First-principles data

1. hexagonal MoTe₂ (0001) with an α-ZnAl₂S₄ (111) overlayer: r2SCAN+rVV10 ideal work of separation 0.644 J/m^2, minimum interfacial distance 2.87 Å, interface dipole Δ 0.831 eV
2. rhombohedral KNdS₂ (101̄4) with a hexagonal TaS₂ (0001) overlayer: r2SCAN+rVV10 (remark: this method failed a lab check: work of separation) ideal work of separation 0.441 J/m^2